DFT results

compound  system  method  remark  result
HNMe2 adsorbed on fluorinated α-Al2O3(0001), with 5.1 terminal F and 5.1 bridging F per nm²  coverage 0.73 per nm², intact  RPBE-D3//r2SCAN+rVV10  not checked against measurements; a bond of the surface opens  adsorption energy (negative if bound) -1.63 eV
amorphous In-Ga-Zn oxide (In:Ga:Zn = 3:2:1)  O atom (bonded to 2 In, 1 Ga and 1 Zn; 3.39 Å from the defect) at interstitial H (charge +1; as a hydroxyl; nearest metals Ga at 2.4 Å, In at 2.6 Å, Ga at 2.7 Å, Ga at 3.1 Å and Ga at 3.2 Å)  HSE06 on r2SCAN geometries  such values missed their lab check; a learned potential made the glass; includes a lasting rearrangement of the glass; the sign means little, as η is near 1  quadrupole coupling C_Q of ¹⁷O -4.29 MHz